Calculated properties

Calculations on the reaction C2H2(g) → C2H2* (addition to dangling bonds; one C atom bonds to each site) at an atom of a step's edge and a top atom bonded to it (bare Si and bare C) on otherwise H-covered 4H-SiC(000-1) with bilayer steps (2.62 nm² cell) with r2SCAN+rVV10 yield a length of the new C-Si bond in the product of 1.87 Å and a length of the new C-C bond in the product of 1.52 Å. With r2SCAN+rVV10, we obtain for the reaction C2H2(g) → C2H2* (addition to dangling bonds; one C atom bonds to each site) at the two atoms of one dimer (bare Si and bare Si) on otherwise hydrogen-covered silicon (001)-(2×1) surface (cell cross-section 2.36 nm² parallel to the surface) a length of the new C-Si bond in the product (shorter of two) of 1.90 Å and a length of the new C-Si bond in the product (longer of two) of 1.90 Å.